Compound; Case; Functional; Remark; Result
amorphous InGaZnO4 of low density (5.24 g/cm³); "O atom (bonded to 1 In and 2 Zn; to 1 In, 2 Ga and 1 Zn without the defect; 2.66 Å from the defect) at an O vacancy (charge +2; the missing O was bonded to 2 In and 2 Zn; nearest metals Zn at 2.3 Å, Zn at 3.1 Å, In at 3.1 Å and In at 3.2 Å)"; r²SCAN; "such values missed their lab check; a learned potential made the glass"; "¹⁷O quadrupole coupling constant (C_Q) 4.98 MHz; η_Q 0.59"
a-InGaZnO (In:Ga:Zn = 1:1:4); "O atom (bonded to 2 In, 1 Ga and 1 Zn; 3.99 Å from the defect) at an O vacancy holding one H (charge +1; as H on metal; the missing O was bonded to 1 In and 3 Zn; nearest metals Zn at 1.9 Å, Zn at 1.9 Å, Zn at 1.9 Å, In at 2.4 Å and Zn at 3.4 Å)"; LAK on r²SCAN geometries; "such values missed their lab check; a learned potential made the glass"; ¹⁷O quadrupole coupling constant (C_Q) 1.70 MHz
a-InGaZnO (In:Ga:Zn = 1:4:1); "O atom (bonded to 1 In and 2 Ga; 3.31 Å from the defect) at interstitial H (charge -1; as a hydroxyl; nearest metals Ga at 2.4 Å, Ga at 2.5 Å, Ga at 2.9 Å, In at 3.1 Å and Ga at 3.3 Å)"; LAK on r²SCAN geometries; "such values missed their lab check; a learned potential made the glass; metals trap two of the electrons, and in HSE06 such forms are almost never as stable as charge +1"; ¹⁷O quadrupole coupling constant (C_Q) 5.38 MHz
a-InGaZnO (In:Ga:Zn = 3:1:2); O atom (bonded to 2 In and 2 Zn at 2.00 to 2.26 Å), pristine structure from quench run 4; HSE06 on r²SCAN geometries; "such values missed their lab check; a learned potential made the glass"; ¹⁷O quadrupole coupling constant (C_Q) 2.62 MHz
amorphous In-Ga-Zn oxide (In:Ga:Zn = 2:1:1); O atom (bonded to 2 In and 1 Ga at 1.87 to 2.17 Å) (the higher in coupling of 2 such), defect-free, quenched sample 7; r²SCAN; "such values missed their lab check; a learned potential made the glass"; "¹⁷O quadrupole coupling constant (C_Q) 5.17 MHz; η_Q 0.45"